| compound | symmetry | system | functional | remark | result |
|---|---|---|---|---|---|
| BaIr2Sn2 | - | (010)-oriented film, about 12 Å thick (on the ordered crystal's own axes) | LDA | - | work function φ 4.03 eV |
| Ca2MnO4(010) | Pbam, no. 55 | 13.9 Å film | r²SCAN+rVV10 | doubtful: it includes the strain energy of another functional's geometry | surface formation energy 1.97 J/m2 |